DFT results

## HfTa2Nb2N5 (I4mm), -0.8% biaxial strain in the (001) plane
MACE-MPA-0 (machine-learned potential) results
strain energy per atom: 2.713 meV/atom
mean in-plane normal stress in the tension-positive convention: -4.991 GPa

## ordered WTiSi1.5Ge0.5 (Pmm2), biaxially strained by +2% in the (010) plane, cell otherwise fixed
PET-OMat-S (machine-learned potential) results
strain energy per atom: 12.10 meV/atom
mean in-plane normal stress in the tension-positive convention: 6.008 GPa